Calculated properties

[rev-vdW-DF2] reaction Ru(CH2C(CH)CH2)* → Ru* + CH2C(CH)CH2* on Ru/Si-terminated CsCl-type RuSi(110) (remark: this method puts whole depositions too far uphill): reaction energy relative to isolated adsorbed species, without coadsorbate interactions = 1.15 eV
[ωB97M-V//ωB97X-D3(BJ)] dissociative electron capture by gaseous Ta(O)H2 to give TaH2⁻ and atomic oxygen (remark: not checked against measurements; a ground state's spin is unsure): 0 K thermochemical threshold energy = 7.49 eV
[HSE06 on r²SCAN geometries] a-InGaZnO4, O atom (bonded to 2 In and 1 Ga; 2.79 Å from the defect) at an O vacancy (charge +2; the missing O was bonded to 1 In, 1 Ga and 1 Zn; nearest metals Zn at 2.3 Å, In at 2.6 Å, Ga at 2.7 Å, Zn at 3.2 Å and In at 3.4 Å) (remark: such values missed their lab check; a learned potential made the glass): nuclear quadrupole coupling constant C_Q of ¹⁷O = 5.33 MHz
[RPBE//rev-vdW-DF2] surface reaction Mo(HCl)(NH2)Cl(ads) → Mo(NH2)Cl(ads) + HCl(ads) on Mo/N-terminated β-Mo2N(001) (remark: this method puts whole depositions too far uphill; the program warned about an electronic state): reaction energy relative to isolated adsorbed species, without coadsorbate interactions = 0.12 eV
[DD-PBE0 on HSE06 geometries] beta-gallium sesquioxide, carbon in an interstitial position, charge +3, spin 1/2, about Cs symmetry, nucleus: C with 3 O at 1.35 to 1.37 Å, part of the defect and with the most spin (remark: this charge is never the stable one): ¹³C Fermi contact term a = 337 MHz, dipolar ¹³C hyperfine coupling constant T (A∥ = a_iso + 2T) = 65.0 MHz, local spin population from Voronoi analysis = 0.582 electrons
[CCSD(T)//ωB97X-D3(BJ)] gas-phase ion-pair formation e⁻ + AgCl(CNMe) → AgCl⁻ + CNMe⁺ + e⁻, CNMe: methyl isocyanide (remark: not checked against measurements): 0 K thermochemical threshold energy = 11.42 eV
[r²SCAN+rVV10] otherwise H-saturated Ge(110) surface, band of the umbrella of CH3 bonded to Si (one mode per cell) at the reacting site after the step SiH3CH3(g) → SiH2CH3* + H* (at two bonded surface atoms (bare Ge and bare Ge)), 1.4 nm² surface cell (remark: the product may have lower forms): harmonic vibrational wavenumber ν̃ = 1263 cm-1, harmonic vibrational frequency upon H-to-D isotopic substitution = 991 cm-1
[r²SCAN with semicore states] a-In2O3, O atom (bonded to 4 In at 2.04 to 2.29 Å), pristine, quenched model 1 (remark: such values missed their lab check; a learned potential made the glass): nuclear quadrupole coupling constant C_Q of ¹⁷O = -3.86 MHz
[LDA on r²SCAN+rVV10 geometries] short-circuited Ru(0001)/Pca2_1-Hf0.5Zr0.5O2(111)/Ru(0001) heterostructure, 6 cation planes thick, ordered alloy, hcp Ru strained to fit the film, abrupt single-domain model, polarization counted from cubic fluorite, with 1/2 O removed and 1/2 N added for each outermost cation at its top interface, polarized toward the top interface (remark: the same calculation in HSE06 missed its lab check): conduction-band offset from the electrode Fermi level (P away from the interface) = 1.47 eV, electron Schottky barrier height with polarization pointing toward the interface = 1.35 eV, hole barrier height for polarization directed away from the interface = 2.50 eV, hole Schottky barrier height with polarization pointing toward the interface = 2.62 eV
[r²SCAN] H at the Σ9 (221)[1-10] symmetric tilt grain boundary in fcc Rh, at interstitial sites, 2.31 atoms nm⁻² of solute: d_min(H-Rh) = 1.86 Å, Q_Bader of solute H = -0.09 e, additional expansion perpendicular to the boundary plane vs. the clean boundary = 0.04 Å
[r²SCAN] magnesium monoxide [#225], nitrogen on the oxygen site, lowest-energy structure taken separately for each charge (remark: not checked against measurements): defect relaxation volume in charge state +1 at E_F = E_VBM = 4.2 Å3, trace of the relaxation volume tensor for q = +1, E_F at the CBM = 14.0 Å3
[RPBE on r²SCAN+rVV10 geometries] single Ir atom on free-standing monolayer 1H-MoTe2 with one Te of the top layer substituted by O (remark: not checked against measurements; may not be converged; a trap on the path costs more to leave; from below, a trap on the path costs more to leave): energy barrier for penetration through the sheet from above, measured from the landing site = 0.21 eV, through-layer migration barrier for an atom landing on the lower face, relative to its landing site = 0.22 eV
[r²SCAN] amorphous multicomponent oxide with In, Ga and Zn cations in a mole ratio of 2:1:1, O atom (bonded to 3 In and 1 Ga; 2.87 Å from the defect) at an O vacancy holding two H (charge 0; as two H on metals; the missing O was bonded to 4 In; nearest metals In at 1.9 Å, In at 2.4 Å, In at 2.6 Å, In at 3.5 Å and In at 3.6 Å) (remark: not checked against measurements; a learned potential made the glass; includes a lasting rearrangement of the glass; with the core hole its sign may differ): O 1s binding energy shift in the initial-state approximation, relative to the O mean in the pristine film = 0.70 eV, O 1s BE shift (initial state only, same atom, defective minus pristine) = 0.62 eV
[ωB97M-V//r²SCAN+rVV10] amorphous SiO2 with 4.1 OH per nm², reaction [C4H12NSi]* + Ru(chd)(CO)3 → [C4H12NSi]Ru(chd)(CO)2* + CO (Ru(chd)(CO)3 = tricarbonyl(1,3-cyclohexadiene)ruthenium) at a full inhibitor layer of bis(dimethylamino)dimethylsilane (bound by SiMe2(NMe2)2 + H* → SiC4H12N* + C2H7N; 2.1 per nm²), 1.45 nm² cell (remark: not checked against measurements; one patch of a glass that a learned potential made; the slab has a lower form): adsorbed-product state energy with respect to the isolated reactants = 0.39 eV
[PBEsol on r²SCAN+rVV10 geometries] shorted Hf0.5Zr0.5O2-based FeCAP (Pca21 phase, (001) orientation) with Ta(001) electrodes, 8 cation layers thick, ordered alloy, bcc Ta strained to match the film, abrupt interfaces, single domain, polarization referenced to cubic fluorite (remark: the same calculation in HSE06 missed its lab check): conduction-band offset from the electrode Fermi level (P away from the interface) = 1.15 eV, electron Schottky barrier height with polarization pointing toward the interface = 0.84 eV, hole barrier height for polarization directed away from the interface = 2.88 eV, hole Schottky barrier height with polarization pointing toward the interface = 3.19 eV
[r²SCAN-D4//ωB97X-D3(BJ)] the gas-phase dissociative electron attachment e⁻ + CH2I2 → CHI2 + H⁻ (remark: not checked against measurements): 0 K thermochemical threshold energy = 3.18 eV
[r²SCAN+rVV10] As2Se3 [C2/m], P on As's site, on the 4i site with 3 Se neighbours at a mean 2.47 Å: QTAIM charge of the P atom with the defect in the 0 charge state = 0.35 e, QTAIM charge of the P atom with the defect in the -2 charge state = 0.17 e, QTAIM charge of the P atom with the defect in the -4 charge state = 0.13 e
[ωB97M-V//ωB97X-D3(BJ)] dissociative electron attachment to gas-phase PCl2Br yielding Cl⁻ and PClBr (remark: not checked against measurements): 0 K thermochemical threshold energy = -0.29 eV
[HSE06 on r²SCAN geometries] In-doped SiGe (F-43m, 6.25% of Si sites substituted, 1.5×10²¹ cm⁻³), long-range-ordered alloy, regularly spaced neutral dopants, constrained to the pristine r2SCAN cell, no SO coupling (remark: not checked against measurements): impurity scattering potential for holes (rms matrix element times cell volume) at q = 0.80 Å⁻¹ and 0.36 eV from the valence band edge = 140 eV Å³
[harmonic transition-state theory on optB88-vdW//rev-vdW-DF2] reaction cyclo[CCCHCHCHCH]* → cyclo[CCCCHCHCH]* + H* on Al-terminated Al3Ti(110) (remark: the same calculation in rev-vdW-DF2 missed its lab check on barriers): log10 of the forward rate constant in s⁻¹ at 200 °C = -3.4, log10 of the forward rate constant in s⁻¹ at 300 °C = -0.5, log10 of the forward rate constant in s⁻¹ at 400 °C = 1.5, log10 of the reverse rate constant in s⁻¹ at 300 °C, per site at unit coverages = 3.9
[optB88-vdW//r²SCAN+rVV10] Cu(111) (clean surface), reaction EtOH → C2H5O* + H* (by C-H scission; EtOH = ethanol), surface cell area 0.88 nm² (remark: r2SCAN+rVV10 missed its lab check on barriers): activation barrier from the adsorbed state = 1.40 eV, E_TS relative to the separated reactants = 0.87 eV
[r²SCAN ΔSCF] amorphous In-Zn oxide (In:Zn = 1:3), In atom (neighbours O at 2.07, 2.22, 2.27, 2.27 and 2.37 Å; H at 1.73 Å; nearest metal Zn at 2.90 Å; 1.73 Å from the defect) at an O vacancy holding one H (charge -1; as H on metal; the missing O was bonded to 3 In and 1 Zn; nearest metals In at 1.7 Å, Zn at 2.0 Å, Zn at 2.2 Å, Zn at 2.7 Å and Zn at 3.0 Å) (remark: not checked against measurements; a learned potential made the glass; it may ionize in a larger cell; metals trap two of the electrons, and in HSE06 such forms are almost never as stable as charge +1; without the cell's charged background, about 0.2 eV higher per unit of positive charge): indium 3d core-level binding energy minus its mean value in the film without defects = -0.19 eV
[HSE06] Co on Mo's site in free-standing monolayer 2H-MoSe2 (remark: a charge is only barely stable): most stable charge state for E_F at midgap = 0.00 e, highest accessible stable charge state q = 1 e, minimum stable defect charge q_min = -2 e
[LAK + Boltzmann transport with a constant mean free path] Nb7As4 [#12], structure optimized with r2SCAN, axes chosen so that a > c > b (remark: not checked against measurements): orbital contribution to the transverse MR ratio (3-axis avg., B·λ = 100 T·nm) = 5.9 %, orbital contribution to the transverse MR ratio (3-axis avg., B·λ = 1000 T·nm) = 110 %, relative resistivity change from orbital motion in a longitudinal magnetic field, averaged over three axes at Bℓ = 100 T nm = 3.5 %, relative resistivity change from orbital motion in a longitudinal magnetic field, averaged over three axes at Bℓ = 1000 T nm = 53 %